Computed values

Q: What does harmonic transition-state theory on optB88-vdW//rev-vdW-DF2 give for decomposition of adsorbed MoO₂(C₂H₄)Br to adsorbed MoO₂Br and adsorbed C₂H₄ on the Mo(110) surface (remark: the same calculation in rev-vdW-DF2 missed its lab check on barriers)?
A: The log10 of the forward rate constant in s⁻¹ (200 °C) is 8.9, the log10 of the forward rate constant in s⁻¹ (300 °C) is 9.7, the log10 of the forward rate constant in s⁻¹ (400 °C) is 10.3 and the log10 of the backward rate constant in s⁻¹ (300 °C, per site at unit coverages) is 7.1.

Q: What does r²SCAN-D4//PBE0-D3(BJ) give for the gas-phase reaction Si(OMe)3(O2CH) → SiH(OMe)3 + CO2 (remark: not checked against measurements)?
A: The reaction enthalpy at 298 K is 80.9 kJ/mol.

Task: estimate the transition-state theory on HSE06-D3(BJ)//r²SCAN+rVV10 result for MoO2Cl2 adsorbed on a full inhibitor layer of HCOOH (bound by HCOOH + OH* → CHO2* + H2O; 4.1 per nm²) on amorphous SiO2 with 4.1 OH per nm² (1.45 nm² cell, gas at 10 Pa) (remark: not checked against measurements; one patch of a glass that a learned potential made; the slab has a lower form; with estimated vibrations).
Answer: log10 of the equilibrium fractional coverage by the intact molecule, ignoring reactions (400 °C) -5.9

Q: What does PBEsol ΔSCF on r²SCAN+rVV10 geometries give for a surface Al atom (bonded to 6 Ni and 4 Al, and to Ni of the adsorbate; level with the adsorbate-free surface's top heavy atom; one of 2 alike) beside intact adsorbed Ni(CO)4 on bare NiAl (110) substrate (θ = 1.08 nm⁻²) (remark: its lab check passed, but had no case like this; partly dissociated, with a bond stretched by over 18%; at best metastable, as a reacted form is lower)?
A: The core-level Al 2p3/2 binding-energy shift (relative to the substrate's own line) is 0.22 eV.

Task: estimate the scalar-relativistic PBE0 result for an isolated pair of neutral Co and Zn atoms (lowest electronic state found, classical scattering by the repulsive part of the potential, by centre-of-mass energy) (remark: not checked against measurements).
Answer: momentum-transfer cross section (at 100 eV) 3.47 Å², momentum-transfer cross section (at 300 eV) 2.15 Å², momentum-transfer cross section (at 1000 eV) 1.12 Å² and momentum-transfer cross section (at 3000 eV) 0.581 Å²

Task: estimate the unimolecular rate theory on PBE0-D3(BJ) result for gaseous Al(Me-amd)I2 (10 Pa in 100 Pa of N2, Me-amd: N,N'-dimethylacetamidinate) (remark: the same calculation in ωB97M-V missed its lab check on main-group rates).
Answer: log10 of an upper bound on the total one-step unimolecular decomposition rate in s⁻¹ (100 °C) -22.0, log10 of an upper bound on the total one-step unimolecular decomposition rate in s⁻¹ (200 °C) -14.5, log10 of an upper bound on the total one-step unimolecular decomposition rate in s⁻¹ (300 °C) -9.5, log10 of an upper bound on the total one-step unimolecular decomposition rate in s⁻¹ (400 °C) -6.0 and temperature at which an upper bound on the total one-step unimolecular decomposition rate reaches 0.01 s⁻¹ 570 °C

Q: What does rev-vdW-DF2//r²SCAN+rVV10 give for the reaction [C2H3O2]* + Hf(NEtMe)4 → NEtMe* + [C2H3O2]Hf(NEtMe)3* (Hf(NEtMe)4 = tetrakis(ethylmethylamido)hafnium) at a full inhibitor layer of acetic acid (bound by AcOH → C2H3O2* + ½ H2; 7.6 per nm²) on bare Ru(0001) slab (cell footprint 1.57 nm²) (remark: not checked against measurements; a surface atom is drawn up, over an unknown barrier; from a constrained structure, not a true saddle)?
A: The transition-state energy (relative to the separated reactants) is 6.27 eV and the activation barrier (from the adsorbed state) is 6.86 eV.

Task: estimate the DFT (r2SCAN) result for a substrate-free layer, 1.02 nm thick, parallel to the (100) plane of scandium trialuminide [Pm3̄m] (5 atomic layers, Al-terminated on both sides, ordered F adlayer of 6 atoms/nm² on the top surface).
Answer: height of F above the film's highest atom 1.27 Å and shortest distance from adsorbed F to Al 1.89 Å

Q: What does ωB97X-D3(BJ) give for gaseous ZrOF (name: fluorooxozirconium)?
A: The Zr-O distance is 1.724 Å, the Zr-F distance is 1.920 Å and the F-Zr-O angle is 110 degrees.

Q: What does a collision-limit estimate on ωB97M(2)//PBE0-D3(BJ) give for the gas-phase reaction [LaEt3]2 → 2 LaEt3 (remark: not checked against measurements)?
A: The log10 of an upper bound on the high-pressure rate constant in s⁻¹ (200 °C) is -3.8, the log10 of an upper bound on the high-pressure rate constant in s⁻¹ (300 °C) is 0.1 and the log10 of an upper bound on the high-pressure rate constant in s⁻¹ (400 °C) is 2.9.

Q: What does CCSD(T)//ωB97X-D3(BJ) give for the gas-phase dissociation GaMe(vinyl) → Ga(vinyl) + CH3 (remark: not checked against measurements)?
A: The bond dissociation energy at 0 K is 1.35 eV.

Task: estimate the r²SCAN + T-matrix and Boltzmann transport result for Moᵢ in wurtzite aluminium nitride [P6₃mc] (isotropic average, with 1e20 neutral defects per cm³) (remark: this method missed its lab check).
Answer: lattice thermal conductivity at 300 K (with only the defect's force-constant change, as if it had no mass) 194 W/(m K)

Q: What does spin-polarized r²SCAN+rVV10 on geometries relaxed without spin give for a w-AlN(0001) capacitor with SrO-terminated SrVO₃(001) electrodes under short-circuit boundary conditions (8 cation planes thick, cubic perovskite SrVO3 strained to fit the film, single domain) (remark: the same calculation in r2SCAN+rVV10 missed its lab check; an electrode reconstructed; an interface reacted; sensitive to spin; a band edge is near the Fermi level in r2SCAN+rVV10, so carriers may spill into the film; includes any change in the interface's bonding)?
A: The change in the electron barrier on polarization switching (pointing away from the electrode minus toward it) is 4.62 eV.

Q: What does DFT (r2SCAN) give for Ti substituting for Al at the (211) twin boundary in θ-CuAl2 (substituting for Al 1.5 Å from the boundary plane, one solute atom per 0.74 nm²) (remark: not checked against measurements)?
A: The segregation energy from a substitutional site in bulk CuAl2 (negative if bound) is -0.29 eV.

Q: What does r²SCAN + T-matrix and Boltzmann transport give for Sn_P in zinc-blende indium monophosphide [F4̄3m] (1×10²⁰ cm⁻³ of defects in the -1 charge state, neglecting phonon-carrier scattering) (remark: this method missed its lab check on dopants that give free carriers; the defect's scattering is probably a little low)?
A: The lattice thermal conductivity at 300 K (with only the defect's force-constant change) is 35.2 W/(m K).

Task: estimate the r²SCAN-D4//ωB97X-D3(BJ) result for gaseous SiCpF3 (name: (cyclopentadienyl)trifluorosilane) (remark: not checked against measurements; the ion is at best metastable).
Answer: adiabatic electron affinity -0.08 eV and anion vertical detachment energy 2.18 eV